According to GGA-PBEsol, AlCrFeW (space group F-43m, No. 216) has a compression modulus of 244 GPa.

According to PET-OMat-S (machine-learned potential), Pd14ScZn (space group P4/mmm, No. 123) has a compression modulus of 151 GPa.

At the PET-OMat-S (machine-learned potential) level, CsRbNbCl4Br2 (space group I-4m2) shows a compression modulus of 9 GPa.

At the PET-OMat-S+D3(BJ) (machine-learned potential) level, ordered In0.5Ga0.5S0.25Se0.75 (space group Pm, No. 6) shows a compression modulus of 30 GPa.

At the PET-OMat-S (machine-learned potential) level, C3MnSc3 (space group Cmcm, No. 63) shows a compression modulus of 141 GPa.

According to GGA-PBEsol, Zr4CoPd (space group P4/mcc) has a compression modulus of 132 GPa.

At the PET-OMat-S (machine-learned potential) level, Fe2Au4Pd3 (space group C2/m) shows a compression modulus of 148 GPa.

At the r²SCAN level, Co3PdSi4Zr2 (space group C222, No. 21) shows a compression modulus of 191 GPa.